δ-ZnCl2(100), reaction Zn* + 2 Cl* + 2 HCOOH(g) → Zn vacancy + Zn(HCOO)2(g) + 2 HCl(g) at a top Zn atom (originally bonded to 4 Cl), 1.82 nm² cell; RPBE//r2SCAN+rVV10 (remark: r2SCAN+rVV10 missed its lab check on which materials etch); overall reaction energy, normalised to the number of atoms removed: 2.22 eV
(2×2)-O/Ru(0001) (0.25 ML, hcp hollow), surface O atom (bonded to 3 Ru, and to Ti of the adsorbate; 0.3 Å above the adsorbate-free surface's top heavy atom; one of 2 alike) beside the adsorbed product of the step Ti(NMe2)4 → Ti(NMe2)3* + NMe2*, coverage 0.99 per nm²; r2SCAN+rVV10 (remark: the product may have lower forms); smallest bonded O–Ru distance: 2.06 Å; longest O–Ru bond length: 2.21 Å; length of the O-Ti bond to the adsorbed species: 1.89 Å
SiMe3(OEt) adsorbed on amorphous HfO2 with 6.7 OH per nm², coverage 0.84 per nm², intact; ωB97M-V//r2SCAN+rVV10 (remark: not checked against measurements; one small patch, and a learned potential made the glass); energy of adsorption, negative when adsorption is favorable: -1.47 eV
splitting of the Si–Si linkage in Si(SiH3)(OH)2-SiH3 (a molecular model of silicon) by the combined action of HF and ethanoic acid in water, 3 further explicit waters, etchant at 1 mol/L, its parts already together, associative path; ωB97M-V/C-PCM//B3LYP-D4 (remark: this method missed its lab check); relative Gibbs energy of the pre-reactive complex (25 °C, separated reactants as zero): 22.6 kJ mol⁻¹; first transition-state free energy referenced to the reactants at infinite separation (silicon–fluorine bond formation, 25 °C): 50.6 kJ mol⁻¹; relative Gibbs energy of the intermediate adduct (25 °C, separated reactants taken as zero): 43.3 kJ mol⁻¹; Gibbs free energy of TS2 (Si–Si cleavage with 2 H transfers) relative to the separated reactants at 25 °C: 80.4 kJ mol⁻¹; G(product complex) − G(separated reactants) at 25 °C: -116.7 kJ mol⁻¹
hydroxylated monoclinic ZrO2(-111), with 4.5 bridging OH per nm², reaction O-H* + O-Zr(NEtMe)3* → (O)2Zr(NEtMe)2* + HNEtMe (later ligand exchange; following O-H* + Zr(NEtMe)4 → O-Zr(NEtMe)3* + HNEtMe; the grafted Zr is bonded to two O of the surface), 1.33 nm² cell; transition-state theory on RPBE//r2SCAN+rVV10 (remark: r2SCAN+rVV10 missed its lab check on barriers; the products lie above the transition state); log10 k (k in s⁻¹) at 100 °C: 6.6; log10 k (k in s⁻¹) at 200 °C: 8.0; log10 k (k in s⁻¹) at 300 °C: 8.9; log10 k (k in s⁻¹) at 400 °C: 9.6
amorphous 2:2:1 indium-gallium-zinc oxide, O atom (bonded to 3 In and 1 Ga; 3.02 Å from the defect) at interstitial H (charge +1; as a hydroxyl; nearest metals In at 2.6 Å, Ga at 2.6 Å, In at 2.7 Å, Ga at 2.7 Å and Ga at 3.0 Å); r²SCAN (remark: such values missed their lab check; a learned potential made the glass); electric quadrupole coupling constant C_Q of the O-17 nucleus: 2.55 MHz; asymmetry parameter η of the electric field gradient tensor: 0.55
surface reaction cyclo[C(CHCH2)CHCHCHCHCH](ads) → cyclo[C(CHCH)CHCHCHCHCH](ads) + H(ads) on Mo(111); optB88-vdW//rev-vdW-DF2 (remark: the same calculation in rev-vdW-DF2 missed its lab check); intrinsic activation energy of the surface step, from the adsorbed reactant: 0.84 eV; energy of the activated complex relative to the reactant in the gas phase: -2.12 eV
Si(111), with one H on each top Si atom, etch step (*Si)SiH2F + HF(g) + H2O(g) → *SiH + H2O(g) + SiH2F2(g) (HF breaking the last Si-Si back bond, with H2O as the proton's relay), 1.15 nm² cell; transition-state theory on HSE06-D3(BJ)//r2SCAN+rVV10 (remark: r2SCAN+rVV10 missed its lab check on barriers); log10 of the elementary-step rate constant in s⁻¹ from the adsorbed state at T = 25 °C: -7.9; log10 of the elementary-step rate constant in s⁻¹ from the adsorbed state at T = 250 °C: -0.4; log10 of the elementary-step rate constant in s⁻¹ from the adsorbed state at T = 600 °C: 3.5